Simulation summary

PbBi2ZrO6 [R3], ordered, space group R3, 20% unlike pairs | HSE06 | theoretical band-gap energy 2.79 eV